Crystal & Space group & Theory & Result \\
\hline
orthorhombic C3H3O2Br & #36 & r²SCAN+rVV10 shifted to the HSE06 gap & refractive index n (λ → ∞) 1.83; ε∞ 3.35; refractive index at 589 nm 1.89; birefringence in the long-wavelength limit 0.532; optical birefringence at 589 nm 0.631; Abbe number Vd 16 \\
tetragonal cesium indium chloride Cs4InCl5 & #79 & r²SCAN+rVV10 & formation energy -2.03 eV/atom \\
CuMo2SbO8 & C2/c & r²SCAN & conduction-band density-of-states effective mass 4.6 mₑ; effective conduction band density of states (300 K) 2.5e+20 per cm³; energy separation between the two lowest conduction bands 0.00 eV; effective mass (holes) 7.4 mₑ; mdh* 9.6 mₑ; Nv at 300 K 7.5e+20 per cm³ \\
tetragonal calcium lanthanum tantalum nitride CaLa2Ta2N6 & #139 & HSE & theoretical direct band gap 1.00 eV; theoretical energy gap including spin-orbit interaction 0.78 eV; theoretical direct band gap with SOC 0.98 eV \\
rhombohedral cesium protactinium uranium sulfide Cs3Pa3US8 & #166 & r²SCAN+rVV10 & formation energy -1.77 eV/atom \\
tetragonal calcium tin selenide Ca3SnSe4 & #123 & r²SCAN+rVV10 shifted to the HSE06 gap & refractive index perpendicular to the c axis at 589 nm 3.75; nc(589 nm) 2.90 \\
La2IrPd & Amm2 & r²SCAN & Vzz(Pd) 6.96 ×10²¹ V/m²; EFG asymmetry (Pd) 0.11; magnitude of the Pd quadrupole coupling constant 111 MHz; highest nuclear quadrupole resonance frequency of palladium 33.3 MHz \\
monoclinic InSeBr & #14 & r²SCAN+rVV10 & Vzz(In) -15.6 ×10²¹ V/m²; EFG asymmetry (In) 0.50; magnitude of the In quadrupole coupling constant 292 MHz; highest nuclear quadrupole resonance frequency of indium 47.6 MHz; Vzz(Se) -11.2 ×10²¹ V/m²; EFG asymmetry (Se) 0.60 \\
HgSb2Se4 & C2/m & r²SCAN+rVV10 & average Bader volume per Hg atom 25.1 Å3; average Bader volume per Sb atom 24.1 Å3; average Bader volume per Se atom 30.5 Å3 \\
tetragonal SrPt2SbAs & #129 & r²SCAN & interband contribution to ε2 at 0.5 eV 50; interband contribution to ε2 at 0.75 eV 35; interband contribution to ε2 at 1 eV 29; interband contribution to ε2 at 1.25 eV 24; interband contribution to ε2 at 1.5 eV 24; interband contribution to ε2 at 2 eV 11 \\
cubic La-Pd-Bi compound La3Pd3Bi4 & #220 & r²SCAN+rVV10 & interband contribution to ε2 at 3 eV 16; interband contribution to ε2 at 5 eV 8.8 \\
Ni5RuZn4 & P4/mmm & r²SCAN & net magnetization 0.061 T; spin polarization ratio at the Fermi level 3 % \\